BEEF-vdW, on RPBE's structures run on IrRuBaAs2(001) (space group I-4m2, no. 119), slab: large finished: BEEF-vdW adsorption energy of CO = -0.54 eV
BEEF-vdW, on RPBE's structures run on GaMo2B2(001) (space group I-4m2, no. 119), slab: large finished: BEEF-vdW adsorption energy of CO = -0.38 eV